DFT results

Interstitial Ar diffusion in Ta in Im-3m, No. 229 (Ar in 4-fold Ta coordination at the rate-determining saddle point for three-dimensional diffusion) was studied in r2SCAN meta-GGA, where its lower Ar vibrational frequency ħω normal to the jump path in a rigid host lattice equals 43 meV and its energy ħω of the higher of the two Ar modes transverse to the diffusion path (frozen lattice) equals 43 meV.